tetragonal SnGeC₁₄ (space group P4̄m2) (external pressure of 8 GPa) was studied in GFN1-xTB (tight binding), where its calculated band gap equals 3.73 eV.
tetragonal BaCaZr₂O₆ (space group P4/mmm) (external pressure of 10 GPa) was studied in DFT-PBE, where its volume equals 13.7 Å³ per atom.